When Si on F's site in alpha-AlF3 (space group R-3c) is calculated with HSE, the distance between Si and its nearest neighbor F in the +3 charge state is 1.64 angstrom, the Si dopant offset from the lattice site at q = +3 is 1.03 angstrom, the distance between Si and its nearest neighbor F in the +2 charge state is 1.68 angstrom, the Si dopant offset from the lattice site at q = +2 is 1.05 angstrom, the distance between Si and its nearest neighbor F in the +1 charge state is 1.74 angstrom and the Si dopant offset from the lattice site at q = +1 is 0.95 angstrom.